{"formula": "Hf3ZrO8", "sg": "P-42m", "xc": "DFT-PBE", "electron effective mass m* [m_e]": 0.94}
{"formula": "ordered In0.875Al0.125P0.875As0.125", "sg": "Pm", "xc": "DFT-r2SCAN", "electron effective mass m* [m_e]": 0.09}